With r²SCAN+rVV10, we obtain for the tetragonal ordered Cd0.75Zn0.25Te(110) surface [I-42m] a specific surface energy of 0.39 J/m².
With r²SCAN+rVV10, we obtain for the orthorhombic C3F4(111) surface [Pbcn] a specific surface energy of 0.16 J/m².